r2SCAN+rVV10 gives a 5-atom Cu cluster on β-Si3N4(0001) with 6.0 Si-H and 6.0 NH per nm² (unreacted with the surface) (remark: this method missed its lab check; rests on an intact structure that is metastable against reacting with the surface; the flat form may be barely stable, or a saddle; the flat form isn't level) an energy of the heaped or upright form less the flat-lying form of -0.65 eV. rev-vdW-DF2 gives Cl in place of one Si atom 4.9 Å below the Ni/Si-terminated NiSi(111) surface (axes b < a < c) (remark: this method missed its lab check on pure metals) a reaction energy for substituting Cl for Si, consuming HCl(g) and yielding ½ H2(g) and Si(s) of 2.92 eV.